Au (R-3m), V_Au^{0} defect, 27 atoms/cell by r2SCAN+D3(BJ) => mean outward displacement of first-shell atoms from the defect site -0.056 Å, greatest distance moved by any host atom 0.061 Å
AsC2Ti3 (P6_3/mmc) by HSEsol => mean density of states in a window of roughly ±0.4 eV centred on EF 0.359 states/eV per atom
La2LuO9Y3 (P3m1), H_i^{0} defect, 45 atoms/cell by r²SCAN => total spin moment per cell 1 Bohr magnetons, largest local spin magnetic moment μ_spin 0.091 Bohr magnetons
Co3FeSc4, (100)-oriented film, slab thickness ca. 9 Å, Miller indices {110} in the underlying cubic lattice, Ir substitution at the outermost Co positions by HSE06 => mean density of states in a window of roughly ±0.2 eV centred on EF 0.463 states/eV per atom, spin polarization near the Fermi level -21.48 %, largest local spin magnetic moment μ_spin 2.606 Bohr magnetons
Hf2Te6V (C2/m), freestanding sheet, 2-layer by r2SCAN+D3(BJ) => spin polarization near the Fermi level 53.21 %, largest local spin magnetic moment μ_spin 1.925 Bohr magnetons
(11-20)-oriented Cl6Cr2In surface (P-31m), 6.2 Å thick layer by HSE06 => ionization potential (IP) 6.37 eV
BaMnP2S8 (P-3) by MACE-MPA-0 (machine-learned potential) => ΔHf -0.60 eV/atom
ordered PdGa0.25Al0.75 (R3), Pd_Ga^{0} defect, 32 atoms/cell by r²SCAN => mean density of states in a window of roughly ±0.4 eV centred on EF 0.344 states/eV per atom